Computed values

Q: What does r²SCAN+D3(BJ) give for Mo3ReS4Te4 in Pm?
A: The lattice constant a is 5.950 Å, the lattice constant b is 3.287 Å, the lattice constant c is 13.09 Å, the density is 7.226 g/cm³, the mean distance to the nearest neighbour is 2.519 Å and the β of the conventional cell is 93.02 °.

Task: estimate the SevenNet-l3i5 (machine-learned potential) result for Y2Sc5GaN8 in P4/mmm (-2% biaxial strain in the (001) plane).
Answer: volume 12 Å³/atom

Q: What does SCAN give for SnSi4 in R3m?
A: The calculated smallest direct gap is 0.559 eV.

Task: estimate the WC result for Ti2N2O in Cc (remark: doubtful: it includes the strain energy of another functional's geometry).
Answer: formation energy -1.9 eV/atom